| Crystal | Case | Method | Remark | Result |
|---|---|---|---|---|
| Si-on-Hf substitution near the interface between an orthorhombic Hf0.5Zr0.5O2(100) overlayer and amorphous SiO2 | interface 1, 6.3 Å deep in orthorhombic Hf0.5Zr0.5O2, O coordination 7 | HISS | one site in one model; the same calculation in HSE06 missed its lab check | transition level above valence band of orthorhombic Hf0.5Zr0.5O2 (0/-2) 5.80 eV |
| interstitial O near the interface of orthorhombic Hf0.5Zr0.5O2(100) on amorphous Al2O3 | 0.6 Å into the orthorhombic Hf0.5Zr0.5O2 from interface 1, bonded to 1 Al + 1 Hf + 1 O + 1 Zr at charge +2, bonded to 1 Al + 1 Hf + 1 Zr at charge -2 | HSE06 | one site in one model; a metastable level; this method missed its lab check | transition level above valence band of orthorhombic Hf0.5Zr0.5O2 (+1/0) 0.94 eV; transition level below conduction band of orthorhombic Hf0.5Zr0.5O2 (+1/0) 4.62 eV; transition level above valence band of amorphous Al2O3 (+1/0) 0.62 eV; transition level below conduction band of amorphous Al2O3 (+1/0) 4.82 eV |